Task: estimate the r²SCAN+D3(BJ) result for monoclinic InTe5Tl [#5] (remark: doubtful: it includes the strain energy of another functional's geometry).
Answer: E − E(I-4 order, 100% unlike pairs) -0.523 meV atom⁻¹